{"compound": "CoSi2", "space_group": "Fm-3m", "system": "Hf migration by the vacancy mechanism, starting from Hf on Co's site and a vacancy of Co, whose lowest pair has Hf moved to Si's site", "method": "RPBE on r2SCAN geometries", "remark": "not checked against measurements; a structure wasn't relaxed in its final electronic state; the host rearranges differently round the pair and the lone vacancy", "solute–vacancy binding energy (positive = attractive) [eV]": 1.23}
{"compound": "gaseous GeH2FCl", "system": "name: chlorofluorogermane", "method": "binary-encounter-Bethe (BEB) theory on G0W0 levels//ωB97X-D3(BJ)", "remark": "this method missed its lab check", "maximum total electron-impact ionization cross section [Å²]": 8.04}
{"compound": "wurtzite ZnO", "space_group": "P63mc", "system": "S on O's site next to a vacancy of Zn, charge -2, Cs symmetry", "method": "HSE06 at r2SCAN's lattice", "average S–Zn bond length over 3 bonds to the defect S [angstrom]": 2.247}
{"compound": "gaseous Mo(MeCp)(CO)", "system": "name: carbonyl(methylcyclopentadienyl)molybdenum", "method": "B2GP-PLYP-D3(BJ)//ωB97X-D3(BJ)", "remark": "this method's mean absolute error is over its lab check's limit; a ground state's spin is unsure; spin-contaminated; an electronic state is unsure", "adiabatic electron affinity EA_ad [eV]": 0.65}
{"compound": "elementary step *PF → *F + *P on the Al-terminated (10-11) surface of Ni2Al3", "method": "rev-vdW-DF2", "remark": "this method missed its lab check", "energy barrier for the surface reaction from the adsorbed initial state [eV]": 0.39}
{"compound": "amorphous Ga-Zn-O with Ga:Zn = 1:1", "system": "O atom (bonded to 1 Ga and 3 Zn; 3.47 Å from the defect) at an O vacancy holding one H (charge +1; as H on metal; the missing O was bonded to 1 Ga and 3 Zn; nearest metals Zn at 2.0 Å, Zn at 2.0 Å, Ga at 2.1 Å, Zn at 2.1 Å and Ga at 3.2 Å)", "method": "r²SCAN", "remark": "not checked against measurements; a learned potential made the glass; without the cell's charged background, about 0.2 eV higher per unit of positive charge; with the core hole its sign may differ", "initial-state O 1s core-level binding energy shift relative to the O average in the defect-free film [eV]": -0.52, "defect-induced initial-state shift in the O 1s binding energy of the same atom [eV]": -0.19}
{"compound": "SiH3(NMe2) adsorbed on bare monoclinic ZrO2(001)", "system": "not dissociated, surface concentration 0.93E14 cm-2", "method": "rev-vdW-DF2//r2SCAN+rVV10", "remark": "not checked against measurements; the surface is metastable, as it has a lower form; at best metastable, as a reacted form is lower in r2SCAN+rVV10", "energy of adsorption, negative when adsorption is favorable [eV]": -1.64}
{"compound": "reaction Cu(iPr-amd)* → Cu(CH3CH(CH2)NC(CH3)NCH(CH3)CH3)* + H* on Al-terminated θ-CuAl2(001) precovered with 16.4 H per nm²", "system": "1.83 nm² cell, iPr-amd: N,N'-diisopropylacetamidinate", "method": "harmonic transition-state theory on r2SCAN+rVV10//rev-vdW-DF2", "remark": "the same calculation in rev-vdW-DF2 missed its lab check on clean surfaces' barriers; the surface itself rearranges; the layer rearranges into a higher form than its reference, and a lower one may exist; may include a further rebuilding of the surface; any barrier to entering the layer is left out; may be too fast, as any rise to the separated fragments isn't counted", "common logarithm of the reaction probability per surface collision from the gas phase at 300 °C, layer blocking not included": 0.0}
{"compound": "cubic Rh", "space_group": "Fm-3m, cubic", "system": "randomly distributed substitutional Sb on Rh sites, 12.0 defects per 100 lattice sites", "method": "GGA-PBEsol", "root-mean-square displacement of atoms from their ideal lattice positions [angstrom]": 0.10, "peak principal strain w.r.t. the perfect crystal of equal volume, any cell, error up to 2 percentage points [%]": 0.4}
{"compound": "amorphous Ga-Zn-O with Ga:Zn = 5:1", "system": "Ga atom (bonded to 5 O; 2.57 Å from the defect) at interstitial H (charge +1; as a hydroxyl; nearest metals Ga at 2.4 Å, Ga at 2.4 Å, Ga at 2.6 Å, Zn at 2.7 Å and Zn at 3.1 Å)", "method": "r²SCAN", "remark": "not checked against measurements; a learned potential made the glass; without the cell's charged background, about 0.2 eV higher per unit of positive charge; with the core hole its sign may differ", "initial-state Ga 1s core-level binding energy shift relative to the Ga average in the defect-free film [eV]": 0.05, "defect-induced initial-state shift in the Ga 1s binding energy of the same atom [eV]": 0.06}
{"compound": "2H-MoS2", "space_group": "P63/mmc, hexagonal", "system": "C_S–C_S, 2H polytype, at the measured lattice, charge -2, D3h symmetry, local vibrational mode: the 3rd highest of 4, shared by the defect's C and C, 2-fold degenerate", "method": "r²SCAN", "¹²C→¹³C isotope shift of the harmonic frequency with both defect C atoms substituted [cm-1]": -26.5}
{"compound": "tetragonal ZrO2 (P42/nmc) doped with carbon on 3.12% of the anion sites, charge-balanced by oxygen vacancies on 3.12% of the O sites", "system": "unstrained Zr32C2O60 supercell", "method": "GGA-PBEsol", "remark": "the same calculation in r2SCAN+rVV10 missed its lab check", "energy above the polar orthorhombic phase (Pca2_1) [meV per formula unit]": -9.2}
{"compound": "cubic Y2O3", "space_group": "Ia-3", "system": "Al on Y's site next to Zr on Y's site, charge +2, C1 symmetry", "method": "RPBE at r2SCAN's lattice", "average Al–O bond length over 4 bonds to the defect Al [angstrom]": 1.866}
{"compound": "non-crystalline In–Ga–Zn oxide with [In]:[Ga]:[Zn] = 3:1:1", "system": "O atom (bonded to 2 In, 1 Ga and 1 Zn; 3.11 Å from the defect) at an O vacancy (charge 0; the missing O was bonded to 2 In and 2 Zn; nearest metals Zn at 1.4 Å, Zn at 1.5 Å, In at 2.4 Å, In at 2.6 Å and Zn at 3.6 Å)", "method": "HSE06 on r2SCAN geometries", "remark": "such values missed their lab check; a learned potential made the glass", "nuclear quadrupole coupling constant C_Q of ¹⁷O [MHz]": 2.95}
{"compound": "first intermediate in the aqueous cleavage of the Si-O bond of Si(OSi(OH)3)F2-OSi(OH)3 (a cluster model of SiO2) by HF2⁻", "system": "3 further explicit waters, etchant at 1 mol/L, associative path; at this point: adduct", "method": "B3LYP-D4/C-PCM", "distance between the central Si and the leaving O [angstrom]": 1.656}
{"compound": "LiTaO3", "space_group": "R3c", "system": "LiNbO3-type structure, in biaxial tension in (11-20), equal strains in the plane, free along its normal", "method": "RPBE", "remark": "past the first instability in r2SCAN", "mean in-plane Cauchy stress at a biaxial strain of 8% [GPa]": 9.75}
{"compound": "ordered Hf0.5Zr0.5O2", "space_group": "Pc, monoclinic", "system": "Ti_Hf–Al_Zr, polar orthorhombic phase, Hf and Zr in alternate (001) planes, charge -2, spin 1/2, about C1 symmetry, nucleus: Hf with 7 O at 2.02 to 2.31 Å, 3.78 Å from the atom with the most spin", "method": "DD-PBE0 on HSE06 geometries", "net spin within the atom's Voronoi cell [electrons]": 0.002}
{"compound": "the aqueous cleavage of the Si-Si bond of SiF3-SiH2F (a cluster model of silicon) by F⁻", "system": "3 further explicit waters, etchant at 1 mol/L, associative path", "method": "ωB97M-V/SMD//B3LYP-D4", "remark": "this method missed its lab check", "electronic energy of INT1 (adduct) relative to the isolated reactants [kJ/mol]": -113.3, "electronic energy change from the separated reactants to the second transition state, in which a new Si–O bond is formed [kJ/mol]": -102.2, "Eel(INT2, adduct) − Eel(separated reactants) [kJ/mol]": -110.6, "relative electronic energy of intermediate 3 (bond cleaved, new group bound to the central atom) vs. separated reactants [kJ/mol]": -51.7, "2-H-transfer TS4 electronic energy relative to the reactant asymptote [kJ/mol]": -37.9, "product complex (PC) electronic energy relative to infinitely separated reactants [kJ/mol]": -225.7}
{"compound": "AlH(CH3) adsorbed on Al/Co-terminated CoAl(110) precovered with 6.6 CH3 per nm²", "system": "0.91 nm² cell", "method": "rev-vdW-DF2", "remark": "this method missed its lab check on clean surfaces; the layer rearranges into a higher form than its reference, and a lower one may exist", "formation energy referenced to solid aluminum and CH4 gas [eV]": -0.76, "ΔE_ads relative to the clean surface (positive = weaker adsorption) [eV]": 0.78}
{"compound": "decomposition of SiH2I2* to SiHI2* + H* over silicon-terminated tetragonal MoSi2(112) with preadsorbed bromine (6.5 atoms/nm²)", "system": "slab cell with a surface area of 1.24 nm²", "method": "rev-vdW-DF2", "remark": "this method missed its lab check on clean surfaces' barriers; the surface itself rearranges; the layer rearranges into a higher form than its reference, and a lower one may exist; the layer has a lower arrangement that the search missed", "Ea,rev (from separately adsorbed products) [eV]": 1.49}
{"compound": "antipolar orthorhombic (Pbca) HfO2 doped with 12.5 cat.% Sc, charge-compensated by oxygen vacancies on 3.12% of the O sites", "system": "epitaxially strained to the (111) plane of the polar phase at -2% biaxial strain, in its own lowest-energy orientation, single Hf28Sc4O62 SQS", "method": "r²SCAN", "remark": "not checked against measurements", "energy difference from the polar Pca2_1 film, E − E_film(Pca2_1) [meV per formula unit]": -13.4}
{"compound": "MoO2(acac)2 adsorbed on Mo(110) precovered with 1.7 acac per nm²", "system": "1.75 nm² cell, acac: acetylacetonate", "method": "r2SCAN+rVV10//rev-vdW-DF2", "remark": "the same calculation in rev-vdW-DF2 missed its lab check on clean surfaces; an adsorbed state may be short-lived; the search may have missed a lower arrangement of the layer", "ΔE_ads relative to the clean surface (positive = weaker adsorption) [eV]": 0.50}
{"compound": "wurtzite GaN", "system": "B_Ga–As_N, charge +1, spin 1/2, about Cs symmetry, nucleus: N with 1 B at 1.57 Å and 3 Ga at 2.01 to 2.06 Å, 2.87 Å from the atom with the most spin, mean of 3 alike", "method": "DD-PBE0 on HSE06 geometries", "a_iso(¹⁴N) [MHz]": 10.9, "¹⁴N anisotropic hyperfine constant b (A∥ = a + 2b) [MHz]": 4.58, "¹⁴N quadrupole coupling constant e²qQ/h [MHz]": -0.94, "net spin within the atom's Voronoi cell [electrons]": 0.088}
{"compound": "ferroelectric orthorhombic HfO2", "system": "O_i–Si_Hf, charge state -2, 3-fold coordinated O site, C1 symmetry", "method": "PBEsol at r2SCAN's lattice", "average Si–O bond length over 4 bonds to the defect Si [angstrom]": 1.696, "smallest bond length r(O–Si) at the defect centre [angstrom]": 1.675}